Simulation summary

SrCo2As2 in I4/mmm, (101) surface, 3.8 Å film; r2SCAN; calculated bandgap energy: 0.00 eV
monoclinic Ti6CN5 in C2/m, (010) surface, 13.6 Å thick; optB88-vdW; vacuum work function: 2.98 eV
orthorhombic ZrGe2 (zirconium digermanide) in Cmcm; PBEsol; N(E) within ~0.2 eV of EF: 0.250 states/eV per atom
LuLaTe6 (lutetium lanthanum telluride), neutral La vacancy defect (v_La) in a sheet, supercell of 32 atoms; PBE; vertical distance between the top and bottom atoms: 9.318 Å; average outward movement of the atoms coordinating the defect site: -0.028 Å; max. displacement of host atoms: 0.077 Å
chalcopyrite copper gallium telluride, (110) surface, 6.4 Å thick; PBEsol; E_vac − E_VBM: 4.95 eV
monoclinic ordered Ge0.9Si0.1 in Cm, neutral Ge vacancy defect (v_Ge) (site 7 of 9), Si-rich case, periodic cell with 30 atoms; PET-MAD-S 1.6 (machine-learned potential); defect formation enthalpy ΔHf: 2.73 eV
rhombohedral BeGeAs2 in R3m, (11-20) surface, 5.7 Å thick; PBE+D3(BJ) (remark: doubtful: it includes the strain energy of another functional's geometry); γ_surf: 1.01 J m⁻²
trigonal Ge2SiC in P3m1, neutral Si interstitial (Si_i), supercell of 36 atoms; optB88-vdW; N(E) within ~0.4 eV of EF: 0.199 states/eV per atom
HfTiVN3 in P3m1; PBEsol; lattice parameter a: 3.039 Å; lattice parameter c: 7.301 Å
rhombohedral TaTiCN in R3m, Sb dopant on a Ta site (Sb_Ta), 1 of 7 replaced; r2SCAN+D3(BJ)-ATM; substitutional energy: 6.37 eV
sphalerite-type cadmium selenide, (110) surface, 8.6 Å thick; SevenNet-0 (machine-learned potential); γ_surf: 0.26 J m⁻²
tetragonal PbSn4Se5 (lead tin selenide) in I4/mmm, (100) surface, 4.3 Å thick; LDA (remark: doubtful: it includes the strain energy of another functional's geometry); γ_surf: 0.31 J m⁻²
tetragonal Ti2NbN3 (titanium niobium nitride) in I4/mmm; PET-MAD-S 1.6 (machine-learned potential); Hill shear modulus: 121.2 GPa; VRH Young's modulus: 315.8 GPa; elastic stiffness c11: 427.5 GPa; elastic stiffness c12: 253.0 GPa; elastic stiffness c13: 115.5 GPa; elastic stiffness c33: 579.7 GPa
orthorhombic ordered Hf0.5Ti0.5Si2 in F222; r2SCAN; N(E) within ~0.2 eV of EF: 0.314 states/eV per atom
zinc-blende BeSe in F-43m, neutral Se vacancy, 32-atom cell, Be-rich; r2SCAN (remark: doubtful); defect formation enthalpy ΔHf: 3.37 eV
cubic NiAs2 (nickel diarsenide) in Fm-3m, (111) surface, 10.2 Å thick; PBE; γ_surf: 0.56 J m⁻²